{"formula": "fluorinated monoclinic ZrO2(-111), with 18.0 F per nm²", "case": "reaction Zr* + F* + iPrOH(g) → Zr(OiPr)* + HF(g) at a top Zr atom (originally bonded to 6 F; already out on the surface, 6.4 Å from its lattice site), in a rebuilt form of the surface, 1.33 nm² cell", "xc": "rev-vdW-DF2//r²SCAN+rVV10", "remark": "not checked against measurements; includes a rearrangement of the surface; the surface has many rebuilt forms, and lower ones may exist; the surface is metastable, as it has a lower form", "reaction energy of the ligand's uptake [eV]": 0.41}
{"formula": "GaAs", "sg": "F-43m", "case": "zinc interstitial at the Ga-core Lomer edge dislocation, Burgers vector 1/2⟨110⟩, line along ⟨110⟩, glide plane (001), core structure: 5/7 ring, one defect per 16.0 Å of line", "xc": "DFT (r2SCAN)", "remark": "this method missed its lab check in Si; may be much too strong, as the cell's other dislocations add to the shear; the clean dislocation would itself be charged; includes the potential of a charged line, which depends on the cell; the crystal between the cell's cores is strongly sheared", "binding energy to the dislocation (positive if they attract, charge +2) [eV]": 1.42}
{"formula": "Si3H8* → SiH3SiH2SiH2* + H* on Si-terminated NiSi2(111) with 15.6 Si/nm² preadsorbed", "case": "1.15 nm² surface supercell", "xc": "harmonic transition-state theory on r²SCAN+rVV10//rev-vdW-DF2", "remark": "the same calculation in rev-vdW-DF2 missed its lab check on clean surfaces' barriers", "log10 of the forward rate constant in s⁻¹ (200 °C)": 4.6, "log10 of the forward rate constant in s⁻¹ (300 °C)": 5.9, "log10 of the forward rate constant in s⁻¹ (400 °C)": 6.8, "log10 of the reaction probability per collision from the gas (300 °C)": -6.9}
{"formula": "reaction SiH4* → SiH3* + H* on Si-terminated IrSi(011) (axes b < a < c) precovered with 4.4 PF3 per nm²", "case": "1.57 nm² surface supercell", "xc": "harmonic transition-state theory on optB88-vdW//rev-vdW-DF2", "remark": "the same calculation in rev-vdW-DF2 missed its lab check on clean surfaces' barriers; the saddle is mainly another motion than the bond's breaking", "log10 of the forward rate constant in s⁻¹ (200 °C)": 9.2, "log10 of the forward rate constant in s⁻¹ (300 °C)": 9.6, "log10 of the forward rate constant in s⁻¹ (400 °C)": 9.8, "log10 of the reaction probability per collision from the gas (300 °C, if the layer doesn't block it)": -1.8}